Calculated properties

## Lu3TaO7 (space group #20)
PBE0 results
volume: 12.8 Å³ per atom

## ZrTaZn6 (space group #123)
r2SCAN results
mass per unit volume: 8.89 g cm⁻³
decomposition energy (negative if stable): 49 meV per atom
atomization energy per atom: 3.00 eV per atom
Fermi-level density of states: 0.46 per eV per atom

## Sc2Mg2Ru (space group #139)
r2SCAN results
average vacancy-set energy: 1.72 eV

## TiIrGe (space group #62)
r2SCAN results
mass per unit volume: 11.36 g cm⁻³
decomposition energy (negative if stable): -74 meV per atom
atomization energy per atom: 5.99 eV per atom
Fermi-level density of states: 0.77 per eV per atom

## Hf2Be2Ga (space group #127), (221)-oriented surface
r2SCAN results
E_surf: 2.36 J m⁻²

## PdAsSe (space group #198)
revTPSS results
mass per unit volume: 7.62 g cm⁻³
Fermi-level density of states: 0.49 per eV per atom
observed: PdAsSe (kalungaite, Pa-3): density = 7.59 g/cm³ (calculated from X-ray cell, natural mineral)

## Mg3In (space group #194), (0001)-oriented surface
r2SCAN+rVV10 results
work function Φ: 3.70 eV

## Cu2CdSnTe4 (space group #121), interstitial Co
the study of a defect (r2SCAN+rVV10, against HSE06's band edges) results
defect formation energy at mid-gap under the most favorable growth conditions: 1.90 eV
interstitial formation energy at mid-gap (elemental reference): 1.72 eV

## HfFe3 (space group #194)
r2SCAN results
elongation of the Wulff shape: 1
equilibrium crystal shape (ECS) flatness: 1.07
mean surface energy of the equilibrium morphology: 2.47 J m⁻²
formation energy ΔEf for a 5 nm crystallite: 0.117 eV per atom

## gittinsite (CaZrSi2O7)
HSE06 results
calculated Eg (direct): 6.64 eV

## BaGe(PO4)2 (space group #147)
an estimate of Ce³⁺'s light (r2SCAN+U ΔSCF and a learned potential's force constants, scaled to measurement) results
est. Ce(III) 5d-to-4f transition energy in emission: 4.14 eV

## TlTb5Te4 (space group I4/m), interstitial He
r2SCAN+rVV10 results
remark: 4f moments left out
Eb of one added He atom: -1.60 eV
relaxation volume Ω_rel of an interstitial helium atom: 9.6 Å3
change in total magnetization of the cell upon insertion of one He atom: 0.00 Bohr magnetons